Within HSE06-D3(BJ)//r²SCAN+rVV10, the reaction O-H* + AlHMe2 → O-AlMe2* + H2 (first ligand exchange) on α-cristobalite SiO2(101) with 4.9 single silanols per nm² (1.63 nm² cell) (remark: r2SCAN+rVV10 missed its lab check on barriers) is found to have a transition-state energy above the adsorbed reactants of 0.69 eV, a ΔE‡ relative to separated reactants of -0.68 eV and a back-reaction barrier from the surface-bound products of 1.45 eV.
Within RPBE//r²SCAN+rVV10, the reaction PH3(g) → PH2* + H* (dissociative adsorption) at the two atoms of one dimer (bare Si and bare Si) on clean Si(001)-(2×1) (surface cell area 2.36 nm²) (remark: r2SCAN+rVV10 missed its lab check on barriers) is found to have a transition-state energy relative to the adsorbed state of 0.67 eV, an apparent activation energy (TS relative to the separated reactants) of -0.04 eV and a reverse barrier of 1.70 eV.
The reaction N-H* + Si(OEt)4 → N-Si(OEt)3* + EtOH (first ligand exchange) on β-Si3N4(0001) with 6.0 NH2 and 6.0 NH per nm² (1.50 nm² cell) was studied in r²SCAN+rVV10 (remark: this method missed its lab check on barriers; a higher saddle may lie on the way), where its transition-state energy relative to the adsorbed state equals 1.21 eV, its apparent activation energy (TS relative to the separated reactants) equals 0.36 eV, its reverse barrier height with respect to the products in their adsorbed state equals 0.79 eV and its energetic span of the reaction path, desorption included (largest rise from any state to a later one) equals 1.21 eV.
Within r²SCAN+rVV10, the etch step (*Ge)2(*GeH)Si(OH) + HCl(g) → (*Ge)2(*GeH)SiCl + H2O(g) (HCl replacing OH) on (OH + H)/Si0.5Ge0.5(100) (one Si–OH and one Ge–H per dimer, alternate sides of the row) (Si site, starting coordination 1 O (1.66 Å) + 3 Ge (2.39, 2.39, 2.46 Å), rupture of the 1.66 Å bond, lateral cell area 1.22 nm²) (remark: this method missed its lab check on barriers; one random arrangement of the alloy) is found to have an intrinsic activation barrier (referenced to the adsorbed reactants) of 0.78 eV, an E(TS) − E(separated reactants) of 0.32 eV and an energy barrier for the back reaction from the adsorbed product complex of 0.97 eV.
The reaction SiHCl3(g) → SiHCl2* + Cl* (dissociative adsorption; the two halves go to facing atoms of two dimer rows) at whichever two nearby dimer atoms give the lowest path (bare Ge and bare Ge) on 2×1-reconstructed clean Ge(001) surface at +1.5% biaxial in-plane strain (surface cell area 2.64 nm²) was studied in HSE06-D3(BJ)//r²SCAN+rVV10 (remark: r2SCAN+rVV10 missed its lab check on barriers), where its transition-state energy relative to the adsorbed state equals 0.06 eV, its apparent activation energy (TS relative to the separated reactants) equals -0.62 eV, its reverse barrier equals 0.81 eV and its energetic span of the reaction path (largest rise from any state to a later one) equals 0.06 eV.
The reaction C3H9Si* + H2O → C3H10OSi + H* at a full inhibitor layer of (diethylamino)trimethylsilane (bound by SiMe3(NEt2) + H* → SiC3H9* + C4H11N; 2.5 per nm²) on amorphous HfO2 with 6.7 OH/nm² (1.19 nm² surface unit cell) was studied in rev-vdW-DF2//r²SCAN+rVV10 (remark: r2SCAN+rVV10 missed its lab check on layers' densities and losses; one patch of a glass that a learned potential made), where its ΔE‡ (from the adsorbed state) equals 1.98 eV, its apparent barrier (transition state vs. separated reactants) equals 1.20 eV, its reaction energy from the separated reactants to the adsorbed products equals -0.35 eV, its overall reaction energy, separated reactants to separated products equals 0.38 eV and its desorption energy of the gaseous by-product equals 0.72 eV.